First-principles data

Q: What does DFT (PBEsol) give for the (1 1 0) surface plane of tetragonal Hf₂CrIn [P4/mmm] (9.2 Å thick layer)?
A: The near-Fermi-level density of states (DOS, window half-width ≈ 0.2 eV) is 1.159 states/eV per atom.

Q: What does DFT (PBEsol) give for a (101) thin film of AuCu₈ (film thickness ~10 Å, {311}-oriented with respect to the parent cubic axes, Pd in place of the outermost Cu)?
A: The near-Fermi-level density of states (DOS, window half-width ≈ 0.2 eV) is 0.409 states/eV per atom.

Q: What does r2SCAN meta-GGA give for a (11-20) film of LaYO2 (about 13 Å thick (on the ordered crystal's own axes), with Sc for the outermost La)?
A: The near-Fermi-level density of states (DOS, window half-width ≈ 0.2 eV) is 0.322 states/eV per atom.

Q: What does r2SCAN+SOC give for Ba2TiSe4 [I4/mmm]?
A: The near-Fermi-level density of states (DOS, window half-width ≈ 0.2 eV) is 0.078 states/eV per atom.